First-principles data

1. SnGeSi4C4 in Cm: PET-MAD-S 1.6 (machine-learned potential) shear modulus (Hill average) 120.0 GPa, Young's modulus (Hill average) 289.3 GPa, highest zone-centre vibration of the computed cell 823.2 cm⁻¹, energy of mixing from SnGeSi8 and SnGeC8 in the Cm structure -344.7 meV/atom, Poisson's ratio (Hill average) 0.205, Vickers hardness (empirical estimate) 18.12 GPa
2. calcium titanate-type MgAl<sub>2</sub>O<sub>4</sub>, bismuth atom occupying a magnesium lattice site (Bi<sub>Mg</sub>), 1 in 10: GGA-PBEsol substitution energy 8.98 eV
3. 3C-SiC in F-43m, No. 216, bromine atom occupying a carbon lattice site (Br<sub>C</sub>), 6.25% Br: r²SCAN lattice constant a 4.424 Å, mean distance from the doped site to its 4 nearest neighbours 2.465 Å, change in volume per atom 4.718 %
4. Ba2AgCu in R3m, (11-20) surface, 9.2 Å film: r2SCAN+SOC work function 2.51 eV
5. cubic YScIrNi in F-43m, No. 216, neutral nickel antisite on the iridium site (Ni<sub>Ir</sub>), 32-atom cell, from the pure elements: PET-OMat-S (machine-learned potential) defect formation energy 1.10 eV
6. InGaSe3 in C2/m: HSE06+D3(BJ) mean electron mass 0.16 m_e
7. rhombohedral TaRh<sub>3</sub> (0001) surface in R-3m, No. 166, 4.4 Å film: r²SCAN mean distance to the nearest neighbour 2.526 Å, distance between the film's outermost nuclei 2.168 Å, shortest distance between two atoms 2.526 Å
8. trigonal Cd<sub>6</sub>Zn<sub>6</sub>S<sub>9</sub>Te<sub>2</sub>Se in P31m, No. 157: rev-vdW-DF2 hole mass (harmonic mean over directions) 0.264 m_e
9. Y3Rh2PdIn3 in P-62m, (10-10) surface, 12.9 Å film: PET-MAD-S 1.6 (machine-learned potential) surface energy 1.34 J/m2
10. Ba2Zr2O5 in P4/mmm: M06-SX (remark: doubtful: the k-points may have missed a band edge, or a crossing of bands) calculated gap between filled and empty levels 0.168 eV
11. rhombohedral YGa<sub>3</sub> (0001) surface in R-3m, No. 166, 9.2 Å film: vdW-DF3-opt2 (remark: doubtful: it includes the strain energy of another functional's geometry) surface energy 1.18 J/m2
12. tetragonal Pb<sub>4</sub>SnS<sub>4</sub>Se in I4mm, No. 107: GGA-PBEsol calculated band gap 0.00 eV
13. tetragonal La<sub>4</sub>PdZn (101) surface in P4/mcc, No. 124, 7.0 Å film: HSE calculated band gap 0.00 eV
14. AgSO4 in P-1: rev-vdW-DF2 density of states within about 0.4 eV of the Fermi level 0.316 states/eV per atom
15. monoclinic InGaBP<sub>3</sub> in Cm, No. 8, neutral interstitial hydrogen (H<sub>i</sub>), 36-atom cell: Hartree-Fock calculated widest gap near the Fermi level 6.532 eV, calculated gap between filled and empty levels 6.532 eV
16. rhombohedral TlCoB<sub>2</sub>O<sub>6</sub> in R-3, No. 148, manganese atom occupying a cobalt lattice site (Mn<sub>Co</sub>), 1 in 4: MVS (remark: doubtful: the cells may be in different spin or electronic states, so their differences needn't come from the stated change) net spin moment of the cell 14 μB, largest spin moment on one atom 3.093 μB
17. 6H-PbI<sub>2</sub> in P3m1, No. 156, 2D sheet, 2 layers: r2SCAN+D3(BJ) mean distance to the nearest neighbour 3.244 Å, height between the outermost atoms 10.85 Å, mean spacing of the layers 7.090 Å
18. AlB2-type NbB<sub>2</sub>: rSCAN density of states within about 0.4 eV of the Fermi level 0.337 states/eV per atom
19. tetragonal Mn<sub>3</sub>PtN in P-4m2, No. 115, neutral interstitial oxygen (O<sub>i</sub>), 40-atom cell: HSE density of states within about 0.4 eV of the Fermi level 0.243 states/eV per atom, spin polarisation near the Fermi level 2.53 %, net spin moment of the cell 0.509 μB, largest spin moment on one atom 3.855 μB
20. monoclinic Fe<sub>2</sub>PtNi<sub>6</sub> in C2/m, No. 12: EAM (force field) volume 11.2 Å³/atom
21. orthorhombic Al<sub>2</sub>BAs<sub>3</sub> (010) surface in Imm2, No. 44, 5.7 Å film: GGA-PBEsol calculated band gap 0.00 eV
22. cubic LiCaCoH<sub>6</sub> (110) surface in F-43m, No. 216, 4.7 Å film: TASK calculated smallest direct gap 3.122 eV
23. triclinic Cs<sub>4</sub>In<sub>2</sub>S<sub>5</sub> in P-1, No. 2, rubidium atom occupying a cesium lattice site (Rb<sub>Cs</sub>) (3-fold site), 1 in 16: HSE substitution energy 0.08 eV
24. hexagonal Sc<sub>2</sub>S in P6<sub>3</sub>mc, No. 186, neutral interstitial nitrogen (N<sub>i</sub>), 24-atom cell, Sc-rich: r²SCAN defect formation energy -4.07 eV